First-principles data

When the reaction O-H* + MoCp2H2 → O-MoH2(C5H5)* + CpH (MoCp2H2 = bis(cyclopentadienyl)dihydridomolybdenum) on a-Ta2O5 (4.7 OH/nm²) (1.27 nm² periodic slab model) is calculated with r²SCAN+rVV10 (remark: this method missed its lab check on barriers; one patch of a glass that a learned potential made; the slab has a lower form), the activation barrier from the adsorbed state is 2.14 eV and the TS energy relative to separated reactants is 0.80 eV.
When the reaction CoCp(CO)2 → Co(C5H5)(CO)* + CO* (CoCp(CO)2 = dicarbonyl(cyclopentadienyl)cobalt) on bare Cu(111) (0.88 nm² cell) is calculated with r²SCAN+rVV10 (remark: this method missed its lab check on barriers; a structure isn't fully relaxed), the activation barrier from the adsorbed state is 0.26 eV and the TS energy relative to separated reactants is -1.07 eV.
When the reaction hexyne → C6H10* (in which the surface's O-H bond parts; hexyne = 3-hexyne) on disordered RuO2/Ru(0001) with 3.8 OH nm⁻², a stand-in for ruthenium's native oxide (1.57 nm² periodic slab model) is calculated with rev-vdW-DF2//r²SCAN+rVV10 (remark: r2SCAN+rVV10 missed its lab check on barriers; its electronic state is in doubt; one patch of a glass that a learned potential made; the saddle covers only part of the step), the activation barrier from the adsorbed state is 0.78 eV and the TS energy relative to separated reactants is -0.23 eV.
We ran r²SCAN+rVV10 on the reaction Mo(CO)6 → Mo(CO)5* + CO* at a full inhibitor layer of pivalic acid (bound by tBuCOOH → C5H9O2* + ½ H2; 3.9 per nm²), less one molecule per cell, on bare (100) face of TiN (1.78 nm² periodic slab model) (remark: not checked against measurements; its electronic state is in doubt) and found that its activation barrier from the adsorbed state is 2.63 eV and its reaction energy to the adsorbed products, relative to the separated reactants is 0.21 eV.